Crystal & Space group & Method & Result \\
\hline
Ga3BN4 & P-43m & PET-OMAD-S (machine-learned potential) & longitudinal acoustic velocity (polycrystalline average) 8.131 km s⁻¹; polycrystalline shear wave velocity 4.633 km s⁻¹; θ$_D$ from elastic constants 717.0 K \\
Mg$_3$Zn$_3$SiO$_8$ & C2/m & HSE06 & theoretical E$_{gap}$ 4.1 eV \\